DFT results

Calculations on the 119Sn Mössbauer effect in La3MgSn12 [P4/mmm] with r²SCAN yield a mean isomer shift against CaSnO3 or SnO2 of 2.55 mm/s.
With r²SCAN, we obtain for YZrMn4Ge4 [P4/mmm] a states at the Fermi level per eV per atom of its element (Y 4d) of 1.14, a states at the Fermi level per eV per atom of its element (Zr 4d) of 0.40, a states at the Fermi level per eV per atom of its element (Mn 3d) of 0.59, a states at the Fermi level per eV per atom of its element (Ge 4s) of 0.020 and a states at the Fermi level per eV per atom of its element (Ge 4p) of 0.13.